DFT results

* HfN (space group Fm-3m), Au migration by the interstitial mechanism: r2SCAN meta-GGA QTAIM charge of Au in the ground-state configuration -1.34 e, local magnetic moment on Au in the most stable configuration 0.0 Bohr magnetons, relaxation volume Ω_rel of the lowest-energy state 29.8 Å^3, minimum Au-N distance in the ground state 2.05 Å, minimum Au-Hf distance in the ground state 2.45 Å
* one Au atom on free-standing monolayer 1T-PtSe2 with one Se vacancy in the upper face, where it lands from above: r²SCAN+rVV10 Au Bader charge 0.02 e, Hirshfeld magnetic moment of Au 0.11 Bohr magnetons, total spin moment of the cell 1 Bohr magnetons, shortest Au–Pt distance d_min 2.61 Å